GaAl3N4 [#115], neutral aluminum monovacancy (site 2 of 2), 32-atom supercell, referenced to the pure elements
functional: DFT-r2SCAN
E_form: 8.90 eV

WMn2Si [#123], arsenic replacing silicon, site fraction 1/8
functional: DFT-PBEsol
remark: doubtful
energy of substitution: 1.45 eV

BaSrPt2Sn6 [Amm2]
functional: DFT-HSE06
bulk modulus B0: 70 GPa

Nb4W3C3N4 [#156], zirconium replacing tungsten (site 3 of 3), 16.7% Zr substitution
functional: DFT-HSE06
density of states within about 0.4 eV of the Fermi energy: 0.194 states/eV per atom

CrSi4P4 [#1], neutral phosphorus monovacancy (site 3 of 4), 36-atom host supercell
functional: DFT-PBEsol
average outward breathing displacement of the defect's nearest neighbours: -0.284 Å
largest host-atom relaxation distance: 0.823 Å

europium(II) iodide (EuI2) [#14], (010) face, d_slab = 8.1 Å
functional: DFT-r2SCAN
net magnetic moment μ: 2.33 μ_B/atom

B8 aluminum phosphide, neutral phosphorus monovacancy, 48-atom host supercell
functional: v2-sregTM
density of states within about 0.4 eV of the Fermi energy: 0.125 states/eV per atom

AsOF [#33]
functional: B3PW91
calculated max. energy gap near EF: 5.819 eV
calculated ε(lowest unoccupied) − ε(highest occupied): 5.819 eV

SrIn2Bi [#59]
functional: DFT-HSE06
density of states within about 0.2 eV of the Fermi energy: 0.281 states/eV per atom

YO2 [#12]
functional: DFT (LDA)
remark: doubtful: it includes the strain energy of another functional's geometry
formation energy: -3.38 eV per atom

In8GaSn6 [#148], magnesium replacing indium (13-fold site), site fraction 1/16
functional: DFT-HSE06
energy of substitution: -0.24 eV

Sc2Rh4Cu2B [I4/mmm]
functional: BEEF-vdW
density of states within about 0.4 eV of the Fermi energy: 0.343 states/eV per atom

Hf2Ni2Au(100) surface [#127], d_slab = 3.5 Å
functional: DFT-r2SCAN
density of states within about 0.2 eV of the Fermi energy: 0.769 states/eV per atom

CsTiSeS2(110) surface [#2], d_slab = 13.7 Å
functional: DFT (LDA)
IP: 4.27 eV

BaGa3Si [I4mm], neutral Ga-on-Si antisite, 45-atom cell, from the pure elements
functional: DFT-r2SCAN
E_form: -0.44 eV

YbIn3, thin film exposing the (111) face, around 8 angstroms thick, outermost indium swapped out for lead
functional: DFT-r2SCAN
remark: doubtful
electron work function: 3.75 eV